Task: estimate the r2SCAN+rVV10 result for trigonal MgCl2(0001) on top of orthorhombic Ag3PS4(010).
Answer: work of separation 0.197 J/m², shortest distance across 3.48 Å and interface dipole -0.156 eV

Q: What does r2SCAN+rVV10 give for a film of Ag(111) on TaN-terminated TaN(11−21) (ε-TaN type)?
A: The work of separation is 1.99 J/m², the work of adhesion (at most twice the metal's surface energy) is 1.99 J/m², the contact angle is 52.8 degrees and the spacing is 2.38 Å.

Q: What does r2SCAN+rVV10 give for α-V2C(111) on top of rock-salt MgO(100) (remark: this method failed a lab check: work of separation)?
A: The work of separation is 1.55 J/m².

Q: What does r2SCAN+rVV10 give for Fm-3m PbF2(111) on F-43m CdS(111)B, fit 3?
A: The work of separation is 0.779 J/m², the shortest distance across is 2.30 Å and the interface dipole is -1.14 eV.